r2SCAN+rVV10 run on tetragonal SrTiO₃(100) surface in I4/mcm, No. 140 finished: surface energy = 1.45 J/m2
r²SCAN run on cubic BaSnO₃(100) surface in Pm3̄m, No. 221 finished: surface energy = 1.21 J/m2
r²SCAN run on Hf2TlC in P63/mmc finished: root-mean-square Fermi velocity = 7.31 10⁵ m/s, plasma frequency along a = 4.96 eV, plasma frequency along b = 4.96 eV, plasma frequency along c = 1.85 eV
r2SCANh run on monoclinic Ba3 N1 Nb5 O14 in Cm, No. 8 finished: calculated band gap = 2.22 eV
HSE06 run on cadmoindite (CdIn₂S₄) finished: net moment = 0.00 μB/atom
r2SCAN+rVV10 run on trigonal Ba3 P5 Pr4 in P3̄m1, No. 164 finished: highest vibration at Γ, without the longitudinal shift = 286 cm⁻¹, lowest optical vibration = -7 cm⁻¹
r2SCAN+rVV10, from the Fermi surface run on In2Sn in P-3m1 finished: mean plasma frequency = 10.10 eV
Meep, on r2SCAN run on BaOsIrB2 in Fdd2 finished: wire-grid extinction ratio at 248 nm = 30.1 dB, wire-grid transmittance at 248 nm = 44 %
r2SCAN+rVV10 run on orthorhombic Ca1 Cd1 S4 Si1 in Ama2, No. 40 finished: hydrostatic piezoelectric coefficient = 6.0 pC/N, least principal strain coefficient in a field along the polar axis = -1.9 pC/N, largest piezoelectric shear coefficient = 14.8 pC/N, largest coupling of a shear thickness vibration = 5.4 %
rev-vdW-DF2 run on rhombohedral Sn1 Te4 in R3̄m, No. 166 finished: volume = 32.0 Å³/atom
r²SCAN run on hexagonal Be1 Ca1 Ge1 in P6₃/mmc, No. 194 finished: bulk modulus = 63 GPa
r2SCAN+rVV10 run on TlIn7S8 in R3m finished: density = 4.96 g/cm³, energy above competing phases = 71 meV/atom, cohesive energy = 3.48 eV/atom
phonons alone in r2SCAN, at 300 K run on La2MgSi2S2 in R-3m, spin-orbit: if heavy finished: phonon-limited resistivity at 300 K in r2SCAN, with any correction for spin-orbit coupling = 27.51 μΩ cm, mean free path of electrons at 300 K in r2SCAN, with any correction for spin-orbit coupling = 10.6 nm
r²SCAN run on trigonal Mg2 N2 Sr1 in P3̄m1, No. 164 finished: volume = 14.3 Å³/atom
DD-r2SCANH with spin-orbit coupling run on monoclinic Cl2 N3 Ru1 in C2/m, No. 12 finished: calculated band gap = 4.28 eV
r²SCAN run on hexagonal Hf1 Lu3 Pt4 Sn4(101̄2) surface in P6̄2m, No. 189 finished: surface energy = 1.30 J/m2